Calculated properties

MgCoPd6 [P4/mmm] | r2SCAN | magnetic moment 0.41 μB/atom
Zr3Zn11 [Immm] | r2SCAN | interband ε2 (0.5 eV) 68 | interband ε2 (0.75 eV) 46 | interband ε2 (1 eV) 39 | interband ε2 (1.25 eV) 32 | interband ε2 (1.5 eV) 23 | interband ε2 (2 eV) 17
uzonite (As4S5) | r2SCAN+rVV10 | elastic constant (C46) 0.9 GPa
RbLuMnS3 [Cmcm] | r2SCAN+rVV10 | nearest neighbours (Mn–S) 2.34 Å | nearest neighbours (Lu–S) 2.69 Å | nearest neighbours (Rb–S) 3.33 Å
Pd2AgSi4 [R-3m] | r2SCAN | wavelength (dip in reflectance) 400 nm | reflectance (dip in reflectance) 44 %
CaRuPF [P4/nmm] | r2SCAN | mean Bader basin volume (Ca) 12.4 Å³ | mean Bader basin volume (Ru) 17.1 Å³ | mean Bader basin volume (P) 20.4 Å³ | mean Bader basin volume (F) 13.4 Å³
URh2Si2 [I4/mmm] | r2SCAN | sizes of spin moments (with spin-orbit coupling, U) 2.11 μB
TaCo4Zn3 [I4/mmm] | r2SCAN | volume 12.4 Å³/atom
MgAg3 [I4/mmm] | r2SCAN | reflectance (450 nm) 49 % | reflectance (550 nm) 92 % | reflectance (633 nm) 95 % | reflectance (650 nm) 95 %
Fe-1212 (Sr2YCu2FeO7) [Ima2] | r2SCAN+U | nearest neighbours (Fe–O) 1.87 Å | nearest neighbours (Cu–O) 1.92 Å | nearest neighbours (Y–O) 2.36 Å | nearest neighbours (Sr–O) 2.47 Å
LaMg6Ga2 [P4/mmm] | r2SCAN | states at the Fermi level per eV per atom of its element (La 5d) 0.90 | states at the Fermi level per eV per atom of its element (La 4f) 0.079 | states at the Fermi level per eV per atom of its element (Ga 4s) 0.050 | states at the Fermi level per eV per atom of its element (Ga 4p) 0.34
ZrPdAu4 [C2/m] | r2SCAN | absorption of a small sphere in water (400 to 700 nm) 13 μm²/μm³ | absorption of a small sphere in water (700 to 1350 nm) 4.5 μm²/μm³
Yb3Cu4Si4 [Immm] | r2SCAN | magnetic moment 0.08 μB/atom
SrCr(PO4)2 [C2/m] | r2SCAN+U | bulk over shear modulus 1.50 | longitudinal sound speed 6.43 km/s | transverse sound speed 3.82 km/s | mean sound speed 4.23 km/s | Debye temperature 544 K | minimum lattice thermal conductivity 1.5 W/(m K)
Zn2In2S5 [P63mc] | r2SCAN+rVV10 | mean Bader charge (Zn) 0.96 e | mean Bader charge (In) 1.37 e | mean Bader charge (S) -0.93 e
NaUVO5 [C2/c] | r2SCAN+U shifted to the HSE06 gap | refractive index at long wavelengths 2.11 | electronic permittivity 4.47 | refractive index at 589 nm 2.42 | birefringence at long wavelengths 0.133 | birefringence at 589 nm 0.326 | onset of direct absorption at 1 per μm 2.26 eV
RbNaAl2Br8 [R-3] | r2SCAN+rVV10 | distance to the next valence band 0.00 eV
RbKSn2Sb2 [P3m1] | r2SCAN+rVV10 shifted to the HSE06 gap | refractive index at long wavelengths 3.21 | electronic permittivity 10.3 | refractive index at 589 nm 4.19 | birefringence at long wavelengths 0.448 | birefringence at 589 nm 1.369 | onset of direct absorption at 1 per μm 1.19 eV
Sr2NiCuP2 [P-6m2] | r2SCAN (remark: metallic, and in good metals electrons carry most of the heat) | electronic thermal conductivity by Wiedemann Franz at 300 K 33 W/(m K) | bulk over shear modulus 1.63 | longitudinal sound speed 5.39 km/s | transverse sound speed 3.13 km/s | mean sound speed 3.47 km/s | Debye temperature 379 K | minimum lattice thermal conductivity 0.87 W/(m K)
SrFeF5 [P2_1/c] | r2SCAN+U | mean Bader charge (Sr) 1.75 e | mean Bader charge (Fe) 2.15 e | mean Bader charge (F) -0.78 e
Fe2NiRh5 [I4/mmm] | r2SCAN | magnetic moment 1.19 μB/atom
YPd2Al9 [I4_1/amd] | r2SCAN | mean Bader basin volume (Y) 17.4 Å³ | mean Bader basin volume (Pd) 29.1 Å³ | mean Bader basin volume (Al) 13.9 Å³
Pd3CuAu12 [P4/mmm] | r2SCAN | interband ε2 (3 eV) 10 | interband ε2 (5 eV) 5.1
La2CuAgSi2 [P-6m2] | r2SCAN | resistivity times mean free path along worst axis 182 ×10⁻¹⁶ Ω m²